First-principles data

Task: estimate the HSE06 result for Zr$_3$C$_2$ in P4/mbm, #127.
Answer: lowest Γ-point phonon frequency excluding acoustic modes (imaginary reported as negative) 151.6 cm-1

Q: What does SevenNet-0 (machine-learned potential) give for LaYCN$_2$O$_2$ in P3m1, #156?
A: The lowest Γ-point phonon frequency excluding acoustic modes (imaginary reported as negative) is 97.75 cm-1.

Q: What does r2SCAN+D3(BJ) give for TaPt$_4$Se$_8$Te$_2$ in P3m1, #156?
A: The lowest Γ-point phonon frequency excluding acoustic modes (imaginary reported as negative) is 14.38 cm-1.

Task: estimate the Stillinger-Weber (force field) result for ordered CdS$_{0.5}$Se$_{0.25}$Te$_{0.25}$ in P3m1, #156 (-2% uniaxial strain parallel to [0001]).
Answer: lowest Γ-point phonon frequency excluding acoustic modes (imaginary reported as negative) 48.28 cm-1

Task: estimate the SevenNet-l3i5 (machine-learned potential) result for Cu2AgSn6 in C2/m.
Answer: lowest Γ-point phonon frequency excluding acoustic modes (imaginary reported as negative) 29.79 cm-1

Q: What does PET-OMat-S (machine-learned potential) give for CdScAlS$_2$Te$_2$ in C2, #5?
A: The lowest Γ-point phonon frequency excluding acoustic modes (imaginary reported as negative) is 42.91 cm-1.

Task: estimate the HSE06+D3 result for CO$_2$ in Pnma, #62 (at p = 3 GPa).
Answer: lowest Γ-point phonon frequency excluding acoustic modes (imaginary reported as negative) 55.29 cm-1

Task: estimate the PBEsol result for ordered Sn$_{0.5}$Si$_{6.5}$C in P$\bar{4}$2m, #111.
Answer: lowest Γ-point phonon frequency excluding acoustic modes (imaginary reported as negative) 80.53 cm-1